| crystal | space group | method | result |
|---|---|---|---|
| FePd5Cu2 | Fmm2 | r2SCAN | shortest Pd–Pd bond length 2.63 Å; nearest-neighbour Fe–Pd distance 2.65 Å; nearest-neighbour Pd–Cu distance 2.65 Å |
| TiCuZnSn | Pmmm | r2SCAN | reflectivity (450 nm) 43 %; reflectivity (550 nm) 48 %; reflectivity (633 nm) 48 %; reflectivity (650 nm) 48 % |